We ran CCSD(T)//ωB97X-D3(BJ) on the formation of the RuF₄⁺/F⁻ ion pair in electron collisions with free RuF₅ molecules (remark: not checked against measurements; some of this molecule's thresholds have a large triples correction; a ground state's spin is unsure) and found that its thermochemical threshold energy at 0 K is 10.89 eV. We ran r2SCAN on an Ag dopant on a Mg site in MgO (in its lowest form at each charge) (remark: not checked against measurements) and found that its transition level above valence band (0/-1) is 2.07 eV, its pressure coefficient of the transition level's height above the valence band (0/-1) is 25 meV/GPa and its pressure coefficient of the transition level's depth below the conduction band (0/-1) is 37 meV/GPa. When an interstitial O2 molecule in amorphous In-Zn oxide (In:Zn = 5:1) (at a site beside a void where it rests at charge 0 as a triplet O2 molecule, with O bonded to In at 2.65 Å, and O bonded to In at 2.54 Å, Fermi level at the conduction band minimum, against O2 gas) is calculated with HSE06 (relaxed in HSE06) (remark: a learned potential made the glass; not checked against measurements, and a related check on crystals missed; without dispersion; one site in one model), the formation energy (charge 0) is 1.06 eV, the formation energy (charge -1) is 0.30 eV and the formation energy (charge -2) is 0.59 eV. When La on Hf's site in a stack of monoclinic HfO2(010) between TiN(001) electrodes with 3.7 more O per nm² (10.8 Å from the electrode's outer plane at interface 2, in the monoclinic HfO2, at a site bonded to 7 O, 9.4×10¹³ per cm²) is calculated with LAK (remark: one site in one model), the charge state at the electrode's Fermi level is -1 e, the number of Bader electrons that the electrode gains from the defect is -0.43 and the Bader charge of the La atom is 2.17 e. When Mn at the (11-22)[1-100] symmetric tilt grain boundary in hcp Ru (one solute atom per 0.95 nm²) is calculated with RPBE (remark: only its sign in r2SCAN was checked against measurements), the Rice-Wang change in the work of separation per solute atom (negative if embrittling) (solute at its most stable site on either fracture surface) is -0.44 eV. We ran rev-vdW-DF2 on the dissociation of adsorbed (CH₃)₃CNH₂ into adsorbed CH₃C(CH₂)(CH₃)NH₂ and H on Cu(111) and found that its C-H distance in the transition state (breaking bond) is 1.77 Å, its magnitude of the transition state's imaginary frequency (rigid slab) is 881 cm-1, its net Bader charge on the adsorbate in the transition state is -0.14 e and its zero-point correction to the forward barrier is -0.19 eV. We ran r2SCAN + T-matrix and Boltzmann transport on a Mg dopant on a C site in 3C-SiC (charge +4, Mg relaxed off the site, like an interstitial beside a vacancy, no free-carrier scattering) (remark: this method missed its lab check on dopants that give free carriers; the defect's scattering is probably a little low; may not be converged in the phonon mesh) and found that its lattice thermal conductivity at 300 K (1e17 defects/cm³) is 501 W/(m K), its lattice thermal conductivity at 300 K (1e18 defects/cm³) is 472 W/(m K), its lattice thermal conductivity at 300 K (1e19 defects/cm³) is 362 W/(m K) and its lattice thermal conductivity at 300 K (1e20 defects/cm³) is 184 W/(m K). We ran PW6B95-D3(BJ)//ωB97X-D3(BJ) on the reactant complex of the gas-phase abstraction Pt(CH3)2(cod) + Cl → Pt(cyclo[CH2CH2CHCHCH2CHCHCH])(CH3)2 + HCl (doublet; cod: 1,5-cyclooctadiene) (remark: not checked against measurements) and found that its enthalpy at 298 K relative to the separated reactants is -140.2 kJ/mol. When a missing Ga atom next to a W dopant on an In site in InGaZnO₄ (space group P2/m) (Ga and Zn ordered in rows, charge +2, spin 1, on the In site with 6 O at a mean 2.19 Å, about C1 symmetry, nucleus: Ga with 5 O at 1.82 to 2.16 Å, 2.16 Å from the atom with the most spin) is calculated with HSE06 (remark: the isotropic part lacks core polarization), the isotropic ⁶⁹Ga hyperfine coupling a is -25.7 MHz and the axial ⁶⁹Ga hyperfine coupling b (A∥ = a + 2b) is -0.32 MHz. We ran one-shot HSE06 on r2SCAN+rVV10 orbitals and geometries on a slab model of the monoclinic HfO₂ (111) surface (P21/c, free-standing, 5 cation layers) (with 4 H2O taken up on each face per 49 Å² cell) (remark: not checked against measurements; sensitive to the arrangement of H; the k-mesh can miss a band edge) and found that its ionisation energy (mean of both faces) is 7.05 eV, its electron affinity (mean of both faces) is 1.13 eV and its theoretical band gap (counting any surface states) is 5.91 eV. When tetragonal (P4mm) BaTiO₃(001) sandwiched between short-circuited V(001) electrodes (17 cation planes thick, ending in TiO2, bcc V strained to fit the film, abrupt single-domain model) is calculated with r2SCAN+rVV10 (remark: not checked against measurements), the lower principal strain of the electrode to fit the film (positive if tensile) is -5.9 % and the higher principal strain of the electrode to fit the film (positive if tensile) is -5.9 %. When a Si atom (bonded to 4 O at 1.59 to 1.71 Å; 2.1 Å from the defect's centre; 1.6 Å into the amorphous SiO2 from the interface) at an O vacancy (charge +2; 0.3 Å into the amorphous HfO2 from the interface) in a stack of a-HfO₂/a-SiO₂ stack is calculated with r2SCAN ΔSCF on HSE06 geometries (remark: atoms' shifts narrowly missed their lab check; one small model of the interface; includes a wider rearrangement of the stack; atoms move off their sites; the frozen core made Si's shifts 12% too large in test molecules), the core-level Si 2p binding-energy shift (relative to the same atom without the defect) is 1.84 eV. When the reaction N-H* + MoO2Cl2 → N-MoO2Cl* + HCl at a full inhibitor layer of butyltrihydroxysilane (bound by Si(nBu)(OH)3 + NH2* → SiC4H11O3* + NH3; 3.4 per nm²) on amorphous Si3N4 with 4.3 NH2 and 4.3 NH per nm² (1.16 nm² cell) is calculated with HSE06-D3(BJ)//r2SCAN+rVV10 (remark: not checked against measurements; an unconfirmed saddle; its edge-sharing tetrahedra may be unusually reactive; one patch of a glass that a learned potential made; the slab has a lower form), the transition-state energy (relative to the separated reactants) is 1.61 eV and the activation barrier (from the adsorbed state) is 2.19 eV. When an O atom (bonded to 1 In and 3 Zn; 2.93 Å from the defect) at interstitial H (charge -1; as a hydroxyl; nearest metals Zn at 2.4 Å, Zn at 2.5 Å, In at 2.6 Å, In at 2.6 Å and In at 2.8 Å) in amorphous In-Zn mixed oxide with a molar In-to-Zn ratio of 1:2 is calculated with LAK on r2SCAN geometries (remark: such values missed their lab check; a learned potential made the glass; it may ionize in a larger cell; metals trap two of the electrons, and in HSE06 such forms are almost never as stable as charge +1; includes a lasting rearrangement of the glass), the quadrupole coupling C_Q of ¹⁷O is 2.67 MHz. When an O vacancy near the SiO₂/Si₀.₇₅Ge₀.₂₅(001) interface, Si₀.₇₅Ge₀.₂₅ coherently strained to Si (2.1 Å into the amorphous SiO2 from interface 2, at a site bonded to 2 Si, Fermi level at the VBM of Si0.75Ge0.25, against O2 molecules) is calculated with r2SCAN (remark: one site in one model; not checked against measurements), the formation energy (charge +2) is 9.57 eV, the formation energy (charge +1) is 8.60 eV and the formation energy (charge 0) is 6.10 eV. We ran PBEsol on rescaled r2SCAN geometries on a free-standing [110] NW (diameter 0.47 nm) of NiAl (space group Pm3̄m) (6 atoms per repeat, as Al3Ni3, 300 K, current along the wire) (remark: not checked against measurements; functionals differ widely on its moments; its moments gain little, and may vanish with more k-points) and found that its ballistic conductance (Fermi level shifted by -0.2 eV) is 2.87 G₀, its ballistic conductance (Fermi level shifted by -0.1 eV) is 2.44 G₀, its ballistic conductance (Fermi level shifted by +0.1 eV) is 4.32 G₀ and its ballistic conductance (Fermi level shifted by +0.2 eV) is 3.66 G₀.